First-principles data

Compound	Symmetry	System	Theory	Remark	Result
Zn15CdS10Te6	Cm	close pair	DFT-PBEsol	-	calculated energy of the lowest unoccupied state relative to the highest occupied state 0.160 eV
Rh3CuAl2	P4/mmm, No. 123	neutral missing Rh atom (14-fold site), 24 atoms/cell	DFT-r2SCAN	-	mean outward displacement of first-shell atoms from the defect site -0.005 Å; maximum displacement of a host atom from its unrelaxed position 0.027 Å
V2W3N5	P-6m2, No. 187	Ti dopant on a vanadium site, site fraction 1/8	DFT-HSE06	doubtful: the cells may differ in a second way, such as a distortion that only some of them made, so their differences needn't come from the stated change	electronic density of states near the Fermi level (within about 0.4 eV) 0.272 states/eV per atom
Ag2In3	C2/m	(100) surface, 4.5 Å film	DFT-HSE06	-	work function φ 4.13 eV
Ta3Pt4	-	(110) film, about 7 Å thick, with Ti for the outermost Ta	DFT-PBEsol	-	electronic density of states near the Fermi level (within about 0.2 eV) 0.599 states/eV per atom
Pb3Sn3SeTe5	P2/m, No. 10	In dopant on a Pb site (next to 6 Te), site fraction 1/6	DFT-PBEsol	-	calculated energy of the lowest unoccupied state relative to the highest occupied state 0.000 eV
ScAuAg	P4/mmm, No. 123	(110) face, film 5.0 angstroms in thickness	r2SCAN+SOC	doubtful: it includes the strain energy of another functional's geometry	E_surf 1.18 J/m^2
FeCo5Au2N2	I4/mmm, No. 139	-	DFT-PBEsol	-	total magnetic moment per atom 0.93 Bohr magnetons per atom
Al5PSb4	I-4, No. 82	(100) face, film 14.2 angstroms in thickness	SevenNet-0 (machine-learned potential)	-	E_surf 0.71 J/m^2
Pd5Zn2Al	I4/mmm, No. 139	-	PET-OMat-S (machine-learned potential)	-	softest optical mode frequency at q = 0 (negative if unstable) 96.72 cm-1
NiBiTe	P3m1	(11-20) surface, 12.0 Å film	r2SCAN+rVV10	-	work function φ 4.68 eV
Sc4RhPd3	P4/mmm, No. 123	-	DFT-r2SCAN	-	electronic density of states near the Fermi level (within about 0.2 eV) 0.533 states/eV per atom